Calculations on SbNO [Cc, no. 9] with PBEsol on HSE06 bands+SOC yield an electron mobility at 300 K (mean over directions) of 64.32 cm²/(V s). With PBEsol on HSE06 bands+SOC, we obtain for Ge₂Si [I4̄m2, no. 119] (+4.5% shear strain between [001] and [110]) (remark: doubtful) an electron mobility at 300 K (mean over directions) of 479.6 cm²/(V s). With PBEsol on HSE06 bands+SOC, we obtain for magnesium tin nitride (MgSnN₂) [I4̄2d, no. 122] (+1% uniaxial strain along [100]) an electron mobility at 300 K (mean over directions) of 1033 cm²/(V s), an electron mobility at 300 K (along the stress) of 1039 cm²/(V s) and an electron mobility at 300 K (across the stress, on average) of 1029 cm²/(V s). With PBEsol on HSE06 bands+SOC, we obtain for YSc₂InN₄ [Cmmm, no. 65] (-0.5% biaxial strain in the (001) plane) an electron mobility at 300 K (mean over directions) of 229.9 cm²/(V s), an electron mobility at 300 K (in the strained plane, on average) of 189.5 cm²/(V s) and an electron mobility at 300 K (normal to the strained plane) of 310.6 cm²/(V s).